Calculated properties

HSE06 hybrid DFT predicts that a tin-on-hafnium substitution neighboring a barium-on-hafnium substitution (Sn_Hf–Ba_Hf) in baddeleyite-type HfO2 (charge -1, spin 1/2, about C1 symmetry, nucleus: Hf with 8 O at 2.05 to 2.85 Å, 2.14 Å from the atom with the most spin) (remark: the isotropic part lacks core polarization) has a ¹⁷⁷Hf A-tensor eigenvalue of smallest magnitude of -9.73 MHz, a ¹⁷⁷Hf principal hyperfine coupling constant (middle by magnitude) of -10.3 MHz and a largest-magnitude principal value of the ¹⁷⁷Hf hyperfine tensor of -11.6 MHz.